Simulation summary

| compound | space group | theory | surface formation energy [J/m^2] |
|---|---|---|---|
| trigonal BaGeTeO6 (2-1-12) | P312, no. 149 | r2SCAN | 0.88 |